{"formula": "Cu3Au-type Cu3Pt", "xc": "PBEsol", "density of electronic states g(E) within roughly 0.2 eV on either side of the Fermi level [states/eV per atom]": 0.458}
{"formula": "LiAlO2", "sg": "P41212", "case": "(001) surface, 6.3 Å film", "xc": "PBEsol", "E_vac − E_VBM [eV]": 6.39}
{"formula": "AgCo", "sg": "R-3m", "case": "(11-20)-oriented surface, 5.4 Å slab", "xc": "revPBE", "density of electronic states g(E) within roughly 0.2 eV on either side of the Fermi level [states/eV per atom]": 1.192, "spin polarisation near the Fermi level [%]": -72.30, "maximum atom-resolved spin moment [μ_B]": 1.953}
{"formula": "Hf2N2O", "sg": "C2/c", "case": "(001)-oriented surface, 9.6 Å slab", "xc": "LAK", "remark": "doubtful: it includes the strain energy of another functional's geometry", "surface energy per unit area [J/m^2]": 2.30}
{"formula": "Bi3YCl12", "sg": "Im-3m", "xc": "PBEsol", "atomic volume [Å^3/atom]": 38.0}
{"formula": "YSc5In2N8", "sg": "R3m", "case": "neutral In vacancy (site 2 of 2), 48-atom cell, from the pure elements", "xc": "r2SCAN+D3(BJ)-ATM", "remark": "doubtful: it includes the strain energy of another functional's geometry", "defect formation enthalpy ΔHf [eV]": 5.82}
{"formula": "TiZrSi2O8", "sg": "Pm", "case": "point defect N_O (site 5 of 6), 6.25% N doping", "xc": "PBE0", "remark": "doubtful", "calculated widest gap in the density of states around EF [eV]": 3.820}
{"formula": "SnGe2N4", "sg": "I-42d", "xc": "PBE", "formation enthalpy [eV per atom]": 0.17}